DFT results

According to DFT (r2SCAN), the B-vacancy pair (B_Mg–v_Mg) in MgO (charge -1, atom: Mg with 6 O at 2.02 to 2.53 Å, 3.9 Å from the defect) has a net Bader charge on Mg in the ground state of 1.66 e and a change in Mg Bader charge relative to the perfect crystal of -0.01 e.